First-principles data

r2SCAN+rVV10 gives a C atom (bonded to O and 2 C, and to Ge of the surface) of intact adsorbed acetylacetone (enol) on bare Si0.5Ge0.5(100), with buckled dimers (p(2×2)) (coverage 0.82 per nm²) (remark: one random arrangement of the alloy) a C–O bond length of 1.43 Å, a shortest C–C bond length of 1.49 Å, a d_max(C–C) of 1.51 Å, a carbon–germanium bond distance to the surface of 2.04 Å and a Δz above the uppermost heavy atom of the adsorbate-free surface of 1.5 Å.
r2SCAN+rVV10 gives the reaction Si-N + HBr → Si-Br + H-N of one molecule with one Si-N bond in Hf2Si2O5N2 (amorphous) (at one 1.75 Å bond picked for a low transition state and as typical, with the attacked Si bonded to 2 O and 2 N, and the leaving N to 3 Si at angles of 110° and 120° to the bond) (remark: a learned potential made the glass; other bonds change too) a ZPE correction to the energy of the reactant complex (relative to the isolated molecule and pristine glass) of 0.09 eV.
LAK on r2SCAN geometries predicts that a Zn atom (bonded to 4 O; 3.24 Å from the defect) at interstitial H (charge -1; as H on metal; nearest metals Zn at 1.6 Å, Zn at 1.7 Å, Zn at 3.2 Å, Zn at 3.2 Å and Zn at 3.2 Å) in a-InZnO (In:Zn = 1:2) (remark: such values missed their lab check; a learned potential made the glass; usually not the lowest form at this charge) has a ⁶⁷Zn quadrupole coupling C_Q (eQV_zz/h) of 30.0 MHz.
r2SCAN on HSE06 geometries gives Mn on Ti's site in anatase TiO2 (I41/amd) (charge -2, spin 5/2, about D2d symmetry, nucleus: O with 2 Ti at 1.83 to 1.91 Å and 1 Mn at 2.05 Å, 2.05 Å from the atom with the most spin, mean of 4 alike) (remark: in a test radical the isotropic part was over 25% off the all-electron value) an isotropic hyperfine parameter a for ¹⁷O of -9.64 MHz and an electron–nuclear dipolar coupling constant T for ¹⁷O (A∥ = A_iso + 2T) of -0.70 MHz.
rev-vdW-DF2 predicts that the elementary step HCOOH* → HCOO* + H* on EtCp-covered Ir(111) (1.2 EtCp nm⁻²) (lateral cell area: 1.61 nm²) (remark: not checked against measurements) has a reaction energy relative to isolated adsorbed species, without coadsorbate interactions of -0.62 eV.
PBEsol ΔSCF on r2SCAN+rVV10 geometries gives a C atom (bonded to 3 H and N; one of 2 alike) of intact adsorbed 1,3-dimethylimidazol-2-ylidene on amorphous SiO2 bearing 4.1 fluorine atoms per square nanometer (coverage 0.69 × 10¹⁴ cm⁻²) (remark: its lab check passed, but had no case like this; one small patch, and a learned potential made the glass; the surface is metastable, as it has a lower form) a C 1s BE (vs. E_vac of the adsorbate-free surface, one-point calibration to experiment) of 292.21 eV.
hybrid DFT (HSE06) predicts that Ag on Zn's site next to N on O's site in wurtzite ZnO (P63mc) (charge +1, spin 1/2, about Cs symmetry, nucleus: Zn with 3 O at 1.94 to 1.96 Å, 3.09 Å from the atom with the most spin, mean of 2 alike) (remark: this charge is never the stable one; the ground state is unsure; the isotropic part lacks core polarization) has a ⁶⁷Zn isotropic hyperfine interaction A_iso of -60.1 MHz and a b(⁶⁷Zn) (hyperfine convention A∥ = a + 2b) of -4.05 MHz.
ωB97M-V/C-PCM//B3LYP-D4 predicts that the aqueous cleavage of the Si-N bond of Si(CH3)(NH2)2-NHSiH3 (a cluster model of SiCN) by H2F3⁻ (3 further explicit waters, etchant at 1 mol/L, associative path) (remark: this method missed its lab check) has a ΔG of the reactant complex vs. separated reactants (25 °C) of 9.7 kJ/mol, a Gibbs free energy change at 25 °C from the separated reactants to transition state 1 (Si-F bond-forming step) of 34.8 kJ/mol, a relative free energy ΔG of the adduct IM1 at 25 °C (separated reactants taken as zero) of -20.1 kJ/mol, a ΔG‡ of TS2 (2 H transfers) measured from the separated reactants at 25 °C of -4.4 kJ/mol, a Gibbs energy ΔG of the 2nd intermediate (addition complex) relative to the infinitely separated reactants at 25 °C of -22.8 kJ/mol and a ΔG‡ for Si-F bond formation via TS3 measured from the separated reactants at 25 °C of 17.8 kJ/mol.
DFT (r2SCAN) gives Al-site Ti (Ti_Al) in tetragonal Al3Ru2 (I4/mmm) (most favorable crystallographically distinct site) a Bader charge on Ti of 1.49 e, a local magnetic moment on Ti of 0 μB, a relaxation volume of 2.3 Å³, a minimum Ti-Ru distance of 2.66 Å and a minimum Ti-Al distance of 2.80 Å.
r2SCAN+rVV10 gives a free-standing Hf0.5Zr0.5O2 slab (parent phase: antipolar orthorhombic Pbca, orientation: (011), cation layers: 8) (orientation given in the axes of a 10.0 × 5.2 × 5.1 Å cell, Hf planes alternating with Zr planes, 6 H2O per surface, in-plane cell area 73 Å²) (remark: not checked against measurements; some molecules are loosely bound and turn easily; sensitive to the arrangement of H) a mean QTAIM charge of the cations in cation plane 1 from the surface with the higher vacuum level of 2.67 e, a mean QTAIM charge of the cations in cation plane 2 from the surface with the higher vacuum level of 2.68 e, a mean QTAIM charge of the cations in cation plane 3 from the surface with the higher vacuum level of 2.67 e, a mean QTAIM charge of the cations in cation plane 4 from the surface with the higher vacuum level of 2.67 e, a mean QTAIM charge of the cations in cation plane 5 from the surface with the higher vacuum level of 2.67 e and a mean QTAIM charge of the cations in cation plane 6 from the surface with the higher vacuum level of 2.67 e.
PBEsol on HSE06 geometries predicts that S on O's site next to S on O's site in monoclinic HfO2 (P21/c) (charge +1, spin 1/2, on the O site with 3 Hf at a mean 2.08 Å and the O site with 3 Hf at a mean 2.08 Å, about C1 symmetry, nucleus: S with 4 Hf at 2.40 to 3.08 Å and 1 S at 2.54 Å, part of the defect, 2.54 Å from the atom with the most spin) (remark: this charge is never the stable one; the isotropic part lacks core polarization) has an isotropic hyperfine parameter a for ³³S of 78.5 MHz and a ³³S anisotropic hf interaction constant b (A_parallel = a_iso + 2b) of 27.2 MHz.
harmonic transition-state theory on r2SCAN+rVV10//rev-vdW-DF2 predicts that Ru(C6H6)(chd)* → Ru(cyclo[CCHCHCHCHCH])(chd)* + H* on Ru(0001), CO precoverage 3.8 nm⁻² (1.59 nm² cell, chd: 1,3-cyclohexadiene) (remark: the same calculation in rev-vdW-DF2 missed its lab check on clean surfaces' barriers; an adsorbate's ring lies on the surface, and has nearly left its metal) has a lg(k_rev/s⁻¹) at 300 °C, site-normalised, unit coverages of -16.3.
RPBE on rescaled rev-vdW-DF2 geometries gives inward diffusion of H at the Mo(110) surface (the most weakly bound atom of an adsorbed layer of 10.7 H atoms/nm² (6 per cell), with the others left on the surface, from its most stable site up to 2.15 Å deep to that 2.15 to 4.3 Å deep) (remark: not checked against measurements; not the effective barrier, as the route passes a lower minimum that would trap the atom) a transition-state energy relative to the initial state, excluding zero-point energy of 0.49 eV.
ωB97M(2) with measured sublimation enthalpies gives the reaction Ti(CH3CH(CH3)O)4(g) → Ti(s) + 3 CH3C(CH3)O(g) + CH3CH2CH3(g) + H2O(g) (remark: the same calculation in ωB97M-V missed its lab check) an enthalpy of reaction at 298 K of 5.06 eV.
ωB97X-D3(BJ) gives the product complex of the gas-phase abstraction Al(N(CH3)2)3 + O → Al(CH3NCH2)(N(CH3)2)2 + OH (triplet) an entropy minus the summed entropies of the isolated reactants, all at 1 bar and 298 K of -99.8 J/(mol K), a r_Al–O (extra reactant–reactant bond) of 1.72 Å, a Mayer bond order for the additional inter-reactant Al-O bond of 1.18, a Hirshfeld charge of the first reactant fragment of 0.43 e and a sum of atomic spin populations over the first reactant of 1.99.
harmonic transition-state theory on r2SCAN+rVV10//rev-vdW-DF2 predicts that the reaction H2* → 2 H* on Al-terminated γ-TiAl(110) precovered with 11.0 Cl per nm² (lateral cell area: 1.37 nm²) (remark: the same calculation in rev-vdW-DF2 missed its lab check on clean surfaces' barriers; the layer has a lower arrangement that the search missed; the barrier may be too high, as the path starts above the reactants' lowest state; the surface itself rearranges; counts from the reactant's rearranged layer; the top may be too high, as its layer is in a higher form than the reactant's; may include a further rebuilding of the surface; the layer is metastable; the saddle is mainly another motion than the bond's breaking; the slab's lower magnetic state isn't used) has a log10 of the reactive sticking coefficient at 300 °C, neglecting site blocking by the layer of -15.5.
rev-vdW-DF2 predicts that the band of the bend of NH bonded to two Si (mixed with the torsion of OH bonded to Si; the lower in wavenumber of 2 such; 2 modes per cell) at the reacting site before the step O-H* + HfCl4 → O-HfCl3* + HCl on (0001) face of beta-Si3N4 carrying 6.0 OH sites and 6.0 NH sites per nm² (A_cell = 1.5 nm²) (remark: not checked against measurements) has an absolute IR intensity A per cell (E-field perpendicular to the surface) of 6.6 km/mol.
DD-r2SCAN predicts that B-site Ni (Ni_B) in c-boron monoarsenide (spin state with total moment 2 μB for defect charge -1 and 1 μB for defect charge -2) (remark: such values missed their lab check) has a vertical emission energy for radiative electron capture at charge state -1 of 0.07 eV, a vertical absorption energy for exciting an electron from the defect at charge -2 to the conduction band of 0.37 eV, an Eem for hole capture at q = -2 (vertical, if radiative) of 1.51 eV and a vertical excitation energy from the VBM to the defect level, initial charge state -1 of 1.81 eV.
RPBE//rev-vdW-DF2 gives the SiH4* → SiH3* + H* step on the (111) facet of Rh precovered with 1.3 hfac per nm² (1.57 nm² cell, hfac: hexafluoroacetylacetonate) (remark: an adsorbed state may be short-lived; only a state on top of the layer, and a chemisorbed one may have been missed; it may split as it lands; no saddle, as the path falls straight to the products; further bonds break past the saddle; the top lies below the separated reactants or products) an energy barrier of the proposed pathway from the adsorbed reactant of -0.04 eV.
PBEsol ΔSCF on r2SCAN+rVV10 geometries gives a Cl atom (bonded to 3 Ta of the surface) of the adsorbed product of the step TaCl5 → TaCl4* + Cl* on clean Ta(110) surface (coverage 0.81 × 10¹⁴ cm⁻²) (remark: not checked against measurements; the product may have lower forms) a ΔEB(Cl 2p3/2) + Φ(adsorbate-free surface), relative to the average over 5 Cl bonded to Ta in gaseous TaCl5 of -1.25 eV.
DD-PBE0 on HSE06 geometries gives Mg-site Ti complexed with the O vacancy (Ti_Mg–V_O) in rock-salt magnesia (charge -1, spin 3/2, about C4v symmetry, nucleus: Ti with 5 O at 2.23 to 2.36 Å, part of the defect and with the most spin) a spin density integrated over the atom's Voronoi cell of 2.199 electrons.
DFT (r2SCAN) gives a Si-site vacancy close to the SiO2/Si0.5Ge0.5(001) interface with relaxed Si0.5Ge0.5 (8.9 Å into Si0.5Ge0.5 from interface no. 2, site having 2 Ge and 2 Si atoms as bonding partners) (remark: one site in one model; not converged with the cell's size; the same calculation in HSE06 missed its lab check) a (0/-1) charge transition level above the VBM of Si0.5Ge0.5 of 0.09 eV and a (-1/-2) charge transition level above the VBM of Si0.5Ge0.5 of 0.35 eV.
DFT (r2SCAN) gives Sc-site Ru (Ru_Sc) in cubic AlSc (Pm-3m) (remark: not checked against measurements; may not be converged with the cell's size) a heat of solution of ruthenium (references: bulk Ru and bulk Sc) of 0.44 eV.
hybrid DFT (HSE06) predicts that O-site C (C_O) in monoclinic zirconium oxide (3-fold Zr-coordinated O site, mean distance 2.09 Å, total magnetic moment 1 μB for q = +5 and 0 μB for q = +4, metastable configuration for q = +5) (remark: it has rearranged away from the named sites; one charge is never the lowest (negative U); such energies were too low in their lab check) has a vertical emission energy for radiative electron capture at charge state +5 of 2.11 eV.